Simulation summary

When loss of the cyclo-CCHCHCHCH ligand from Ir(cyclo-CCHCHCHCH)(CH2CHCHCH2)* to the Ir(100) surface, leaving Ir(CH2CHCHCH2)* is calculated with RPBE//rev-vdW-DF2 (remark: an adsorbate's ring lies on the surface, and has nearly left its metal), the E_TS − E_IS, with the adsorbed reactant as initial state is 0.85 eV.

When the reaction Rh(hfac)(CO)2* → Rh(CO)2* + hfac* on Rh(211) precovered with 5.6 NH per nm² (1.78 nm² cell, hfac: hexafluoroacetylacetonate) is calculated with optB88-vdW//rev-vdW-DF2 (remark: the same calculation in rev-vdW-DF2 missed its lab check on clean surfaces' barriers; a lower path may have been missed; DFT didn't follow the whole path), the E_TS − E_IS, with the adsorbed reactant as initial state is 0.67 eV and the E_TS − E(gas-phase reactant) is -1.97 eV.

We ran optB88-vdW//rev-vdW-DF2 on the dissociation of adsorbed MoCl5 into adsorbed MoCl4 and Cl on NH-precovered Mo(321) (10.8 NH per nm²) (1.11 nm² surface supercell) (remark: the same calculation in rev-vdW-DF2 missed its lab check on clean surfaces' barriers; the layer rearranges into a higher form than its reference, and a lower one may exist; the saddle has no imaginary mode on a rigid slab) and found that its E_TS − E_IS, with the adsorbed reactant as initial state is 0.23 eV.

We ran RPBE//rev-vdW-DF2 on the reaction (CH3)3CNH2* → CH3C(CH2)(CH3)NH2* + H* on Ru(0001) precovered with 1.9 (MeCp) per nm² (1.59 nm² cell) (remark: the reactant is unbound in this method, so this means little) and found that its E_TS − E_IS, with the adsorbed reactant as initial state is 1.08 eV.